DFT results

Mg2Ga5 (I4/mmm), (100) surface, ending in MgGa over 3 Ga / r2SCAN / surface energy σ: 0.84 J/m²
Rb2SnCl6(331) (Fm-3m), outermost layer 2 Cl (out of RbCl3), subsurface RbCl (out of RbCl3) and Sn / r2SCAN+rVV10 / occupied surface-state level above the bulk VBM: 0.19 eV / mean tensile surface stress (τ_11 + τ_22)/2: 0.0 N/m
Rb2Os3O5Cl7 (C2/c) / r2SCAN / V/N: 21.2 A^3/atom
Cd0.057Pb0.943Te (Fm-3m), chemically disordered alloy / r2SCAN+rVV10 / alloy formation energy relative to the end members: 2.9 meV per atom / solid-solution interaction parameter W: 0.108 eV per shared site / calculated density: 8.09 g/cm³ / (V − V_Vegard)/V_Vegard: 0.0 %